DFT results

Formula; Case; Theory; Remark; Energy relative to the wurtzite-type (B4) structure [meV per formula unit]
In-doped rocksalt AlN with 8.33% of the cation sites substituted; no applied stress, one SQS realization with cell contents Al₄₄In₄N₄₈; DFT (LDA); the same calculation in r2SCAN+rVV10 missed its lab check; 300.9
zinc blende AlN with Zn on 16.7% of the cation sites and Ta on 8.33% of the cation sites; stress-free, one quasi-random Al36Zn8Ta4N48 cell; HSE06 on r²SCAN+rVV10 geometries; not checked against measurements; 97.5
(Zn, Hf) co-doped layered hexagonal AlN with 4.17% Zn and 4.17% Hf on the cation sites, layers held flat; no applied stress, one SQS realization with cell contents Al₄₄Zn₂Hf₂N₄₈; HSE06 on r²SCAN+rVV10 geometries; not checked against measurements; 201.3
Hf-doped layered hexagonal Al₀.₇₅Sc₀.₂₅N with charge-compensating cation vacancies (Hf on 12.5%, vacancies on 4.17% of cation sites), layers held flat; no applied stress, one SQS realization with cell contents Al₂₈Sc₁₂Hf₆N₄₈; DFT-r2SCAN; not checked against measurements; 68.2
layered hexagonal (held flat) Al0.67Sc0.33N with Ga on 16.7% of the cation sites; stress-free, one quasi-random Al24Sc16Ga8N48 cell; HSE06 on r²SCAN+rVV10 geometries; not checked against measurements; 121.2
Be-doped rocksalt ZnO with 4.17% of the cation sites substituted; no applied stress, one SQS realization with cell contents Zn₄₆Be₂O₄₈; r²SCAN+rVV10; this method missed its lab check; 192.9
h-BN-like bulk Al₀.₆₇Sc₀.₃₃N (layers kept flat) with 6.25% of the cations replaced by Zn and 2.08% of the N atoms removed for charge compensation; no applied stress, one SQS realization with cell contents Al₂₉Sc₁₆Zn₃N₄₇; DFT (LDA); not checked against measurements; 35.0
rock-salt Al₀.₇₅Sc₀.₂₅N with 12.5% of the cations replaced by Zn and 4.17% of the N atoms removed for charge neutrality; no applied stress, one SQS realization with cell contents Al₃₀Sc₁₂Zn₆N₄₆; DFT (LDA); the same calculation in r2SCAN+rVV10 missed its lab check; 24.2
rocksalt-structured GaN with 8.33% of its cation sites taken by Ca and 8.33% by Hf; no applied stress, one SQS realization with cell contents Ga₄₀Ca₄Hf₄N₄₈; DFT (LDA); the same calculation in r2SCAN+rVV10 missed its lab check; 571.5
layered hexagonal (held flat) AlN with Ca on 16.7% of the cation sites and V on 8.33% of the cation sites; stress-free, one quasi-random Al36Ca8V4N48 cell; r²SCAN+rVV10; not checked against measurements; 228.3
Al₀.₈₃Sc₀.₁₇N in the flat-layer P6_3/mmc-type hexagonal structure (planarity imposed), 8.33% of cation sites occupied by La; no applied stress, one SQS realization with cell contents Al₃₆Sc₈La₄N₄₈; HSE06 on r²SCAN+rVV10 geometries; not checked against measurements; 205.1
zinc-blende AlN co-doped with 8.33% Be on the cation sublattice and 8.33% O on the anion sublattice; no applied stress, one SQS realization with cell contents Al₄₄Be₄N₄₄O₄; r²SCAN+rVV10; not checked against measurements; 43.6
AlN in the flat-layer P6_3/mmc-type hexagonal structure (planarity imposed), 83.3% of cation sites occupied by Ga; no applied stress, one SQS realization with cell contents Ga₄₀Al₈N₄₈; HSE06 on r²SCAN+rVV10 geometries; not checked against measurements; 462.9
Sc-doped layered hexagonal ZnO with charge-compensating cation vacancies (Sc on 4.17%, vacancies on 2.08% of cation sites), layers held flat; no applied stress, one SQS realization with cell contents Zn₄₅Sc₂O₄₈; DFT-r2SCAN; not checked against measurements; 88.0
zinc-blende-type AlN alloyed with Ca and Ti at cation fractions of 4.17% and 4.17%, respectively; no applied stress, one SQS realization with cell contents Al₄₄Ca₂Ti₂N₄₈; DFT-r2SCAN; not checked against measurements; 69.1
layered hexagonal (held flat) GaN with Sc on 25% of the cation sites, with the dopants confined to every second basal plane; stress-free, Ga36Sc12N48 cell; HSE06 on r²SCAN+rVV10 geometries; not checked against measurements; 291.1
h-BN-like bulk Zn₀.₆₇Mg₀.₃₃O (layers kept flat) with 4.17% of the cations replaced by Na and 2.08% of the O atoms removed for charge compensation; no applied stress, one SQS realization with cell contents Zn₃₀Mg₁₆Na₂O₄₇; HSE06 on r²SCAN+rVV10 geometries; not checked against measurements; 50.9
AlN in the flat-layer P6_3/mmc-type hexagonal structure (planarity imposed), 8.33% of cation sites occupied by Nd; no applied stress, one SQS realization with cell contents Al₄₄Nd₄N₄₈; DFT (LDA); not checked against measurements; 216.3
Gd-doped rocksalt AlN with 4.17% of the cation sites substituted; no applied stress, one SQS realization with cell contents Al₄₆Gd₂N₄₈; r²SCAN+rVV10; this method missed its lab check; 359.8
vacancy-compensated Sn-doped zinc-blende Zn₀.₆₇Mg₀.₃₃O (Sn on 2.08% and vacancies on 2.08% of cation sites); no applied stress, one SQS realization with cell contents Zn₃₀Mg₁₆SnO₄₈; DFT-PBEsol; not checked against measurements; 36.3
In-doped rocksalt AlN with 8.33% of the cation sites substituted; no applied stress, one SQS realization with cell contents Al₄₄In₄N₄₈; DFT-r2SCAN; the same calculation in r2SCAN+rVV10 missed its lab check; 439.7
layered hexagonal (held flat) AlN with Er on 41.7% of the cation sites; stress-free, one quasi-random Al28Er20N48 cell; r²SCAN+rVV10; not checked against measurements; 154.8
rock salt Ga0.75Sc0.25N with Y on 8.33% of the cation sites; stress-free, one quasi-random Ga32Sc12Y4N48 cell; HSE06 on r²SCAN+rVV10 geometries; the same calculation in r2SCAN+rVV10 missed its lab check; 451.9
zinc-blende-type AlN alloyed with Ca and Zr at cation fractions of 16.7% and 16.7%, respectively; no applied stress, one SQS realization with cell contents Al₃₂Ca₈Zr₈N₄₈; DFT (LDA); not checked against measurements; 73.6